Simulation summary

When AlInN₈Sc₆ (P2/m) is calculated with DFT-PBE, the energy of mixing from Sc3InN4 and Sc3AlN4 in the R-3m structure is 17.95 meV/atom.